{"formula": "NbRuSb(100) slab", "sg": "F-43m, cubic", "xc": "r2SCAN+rVV10", "surface energy [J/m2]": 2.5}
{"formula": "Pt2Si2Tm(103) slab", "sg": "I4/mmm, tetragonal", "xc": "r2SCAN", "surface energy [J/m2]": 1.2}